monoclinic Cr5Ga2S8 [C2/m] was studied in HSE06, where its calculated band-gap energy equals 0.0 eV.
Within a learned potential, quasi-harmonic to first order, on a structure that the potential relaxed and DFT didn't, monoclinic Zr4SrN5 [C2/m] is found to have an average linear thermal expansion coefficient at 300 K (machine-learning potential) of 7.3 ×10⁻⁶ K⁻¹, a mean linear thermal expansion coefficient from 300 to 1000 K predicted by a machine-learning potential of 8.4 ×10⁻⁶ K⁻¹, a MLIP-predicted mode-averaged Gruneisen parameter at T = 300 K of 1.78 and a thermal pressure coefficient at 300 K from a machine-learning potential of 4.61 MPa/K.
tetragonal TiSrN2 [P4/nmm] was studied in RPA on RPBE's orbitals, for r²SCAN's lowest face, where its surface energy γ (RPA) equals 0.82 J/m².
Within r²SCAN, orthorhombic TlAu6Cu18Te [Amm2] is found to have a frequency of the highest optical mode at q = 0 neglecting LO–TO splitting of 215 1/cm.